With r²SCAN, we obtain for FeRuAl4 [F222] a density of 5.49 g/cm³, an energy above competing phases of 47 meV/atom and a cohesive energy of 4.68 eV/atom.